Computed values

With LDA, we obtain for Ca2AlTaO6 in I4/m, no. 87 (ε = -3% along [100], all other strain components zero) an E(ε) − E(0) of 10.91 meV per atom and a σ (uniaxial, tension positive) of -10.62 GPa.

Calculations on Zn3SSeTe in P3m1, no. 156 ((0001) plane strained biaxially by -1.5%) with Stillinger-Weber (force field) yield an E(ε) − E(0) of 6.668 meV per atom and an average in-plane stress (tensile positive) of -3.036 GPa.

Calculations on SiC in R-3m, no. 166 (ε = +1.6% along [11-20], all other strain components zero) with GFN1-xTB (tight binding) yield an E(ε) − E(0) of 3.458 meV per atom and a σ (uniaxial, tension positive) of 5.882 GPa.

With r²SCAN, we obtain for In3GaTe2Se2 in F222, no. 22 (under uniaxial strain of -1% in the [001] direction) an E(ε) − E(0) of 0.373 meV per atom and a σ (uniaxial, tension positive) of -0.355 GPa.

Calculations on ordered Ge0.75Si0.25 in P-4m2, no. 115 ((100) plane strained biaxially by -1%) with r²SCAN yield an E(ε) − E(0) of 2.593 meV per atom and an average in-plane stress (tensile positive) of -1.909 GPa.

With CHGNet 0.3.0 (machine-learned potential), we obtain for Nb2O5 in Pmmn, no. 59 (under uniaxial strain of +2% in the [001] direction) an E(ε) − E(0) of 1.494 meV per atom and a σ (uniaxial, tension positive) of 1.840 GPa.

Calculations on rock-salt KF ((111) plane strained biaxially by +3.6%) with PBE yield an E(ε) − E(0) of 6.657 meV per atom and an average in-plane stress (tensile positive) of 1.628 GPa.

Calculations on Cd2PI in R3m, no. 160 ((0001) plane strained biaxially by +1.5%) with PBE+D3(BJ) yield an E(ε) − E(0) of 4.197 meV per atom and an average in-plane stress (tensile positive) of 1.379 GPa.

With Tersoff (force field), we obtain for B3 ZnO (ε = +3% along [111], all other strain components zero) an E(ε) − E(0) of 7.161 meV per atom and a σ (uniaxial, tension positive) of 6.435 GPa.

With SevenNet-0+D3(BJ) (machine-learned potential), we obtain for CaF2 in Fm-3m, no. 225 ((001) plane strained biaxially by +1%) an E(ε) − E(0) of 1.333 meV per atom and an average in-plane stress (tensile positive) of 1.561 GPa.

With MACE-MPA-0 (machine-learned potential), we obtain for InGaPSb in R3m, no. 160 ((0001) plane strained biaxially by +0.75%) an E(ε) − E(0) of 1.128 meV per atom and an average in-plane stress (tensile positive) of 0.852 GPa.

With PBE, we obtain for antifluorite Li2Te (under uniaxial strain of -4.5% in the [001] direction) an E(ε) − E(0) of 5.954 meV per atom and a σ (uniaxial, tension positive) of -1.759 GPa.

With PBEsol, we obtain for KAlF4 in I-4m2, no. 119 (+3% shear, axes [100] and [001]) an E(ε) − E(0) of 0.643 meV per atom and a shear stress τ of 0.429 GPa.

Calculations on defect chalcopyrite CdAl2S4 in I-4 (+2% biaxial strain in the (110) plane) with PET-MAD-S 1.6+D3(BJ) (machine-learned potential) yield an E(ε) − E(0) of 4.965 meV per atom and an average in-plane stress (tensile positive) of 1.765 GPa.

Calculations on Cd2HgS3 in I-4m2, no. 119 ((001) plane strained biaxially by -1%) with PBEsol yield an E(ε) − E(0) of 0.767 meV per atom and an average in-plane stress (tensile positive) of -0.456 GPa.

With PBEsol, we obtain for zinc-blende InSb (under uniaxial strain of +0.8% in the [111] direction) an E(ε) − E(0) of 0.432 meV per atom and a σ (uniaxial, tension positive) of 0.522 GPa.

Calculations on rhombohedral MoS2 (ε = +2.4% along [11-20], all other strain components zero) with PET-OMAD-S+D3(BJ) (machine-learned potential) yield an E(ε) − E(0) of 6.791 meV per atom and a σ (uniaxial, tension positive) of 5.568 GPa.

With PBEsol+D3(BJ), we obtain for ordered GaTe0.5Se0.5 in P-6m2, no. 187 (under uniaxial strain of -1.6% in the [1-100] direction) an E(ε) − E(0) of 1.752 meV per atom and a σ (uniaxial, tension positive) of -1.291 GPa.

Calculations on calcite-type ScBO3 (+2.4% shear, axes [0001] and [1-100]) with SCAN yield an E(ε) − E(0) of 1.554 meV per atom and a shear stress τ of 2.045 GPa.

With PET-OMat-S (machine-learned potential), we obtain for ordered MgS0.25Te0.75 in P-4m2, no. 115 ((001) plane strained biaxially by +1.5%) an E(ε) − E(0) of 1.613 meV per atom and an average in-plane stress (tensile positive) of 0.550 GPa.

Calculations on Cu2HgSnSe4 in I-4 (+2% biaxial strain in the (001) plane) with SevenNet-l3i5 (machine-learned potential) yield an E(ε) − E(0) of 2.899 meV per atom and an average in-plane stress (tensile positive) of 0.897 GPa.

Calculations on In5P3Sb2 in Cm (+3.6% biaxial strain in the (001) plane, other dimensions held) with MACE-MPA-0 (machine-learned potential) yield an E(ε) − E(0) of 26.75 meV per atom and an average in-plane stress (tensile positive) of 3.648 GPa.

With r²SCAN, we obtain for Li4BaMgSi2 in Pmm2, no. 25 ((100) plane strained biaxially by -3.6%) an E(ε) − E(0) of 14.24 meV per atom and an average in-plane stress (tensile positive) of -2.936 GPa.

With PET-MAD-S 1.6 (machine-learned potential), we obtain for TiGe2O6 in C2, no. 5 (ε = +3% along [001], all other strain components zero) an E(ε) − E(0) of 2.532 meV per atom and a σ (uniaxial, tension positive) of 1.722 GPa.

Calculations on Hf2TiNb4N7 in Imm2, no. 44 (+3.38% shear, axes [100] and [001]) with PET-MAD-S 1.6 (machine-learned potential) yield an E(ε) − E(0) of 7.645 meV per atom and a shear stress τ of 6.646 GPa.

With PBE+D3(BJ), we obtain for ordered SnS0.5Se1.5 in P2/m, no. 10 ((001) plane strained biaxially by +3.6%) an E(ε) − E(0) of 21.07 meV per atom and an average in-plane stress (tensile positive) of 3.558 GPa.

Calculations on ε-FeSi-type NiSi (under uniaxial strain of -1.5% in the [111] direction) with MACE-MPA-0 (machine-learned potential) yield an E(ε) − E(0) of 1.457 meV per atom and a σ (uniaxial, tension positive) of -2.780 GPa.

With PET-OMat-S (machine-learned potential), we obtain for Pt5Ni3Ge2Si6 in Pm, no. 6 (ε = +2.25% along [100], all other strain components zero) an E(ε) − E(0) of 5.848 meV per atom and a σ (uniaxial, tension positive) of 5.513 GPa.

Calculations on Pt2CuAl5 in Pm, no. 6 ((010) plane strained biaxially by +1.5%) with PET-OMAD-S (machine-learned potential) yield an E(ε) − E(0) of 3.936 meV per atom and an average in-plane stress (tensile positive) of 2.842 GPa.

Calculations on Cd3HgTe4 in P-43m (+1% biaxial strain in the (001) plane) with Stillinger-Weber (force field) yield an E(ε) − E(0) of 1.230 meV per atom and an average in-plane stress (tensile positive) of 0.576 GPa.

With EAM (force field), we obtain for C15 ZrMo2 in Fd-3m, no. 227 (biaxially strained by +1.6% in the (001) plane, cell otherwise fixed) an E(ε) − E(0) of 14.78 meV per atom and an average in-plane stress (tensile positive) of 7.957 GPa.

With PET-OMAD-S (machine-learned potential), we obtain for ordered Ta0.25Nb0.75N in P-6m2, no. 187 ((0001) plane strained biaxially by +0.75%) an E(ε) − E(0) of 2.290 meV per atom and an average in-plane stress (tensile positive) of 4.515 GPa.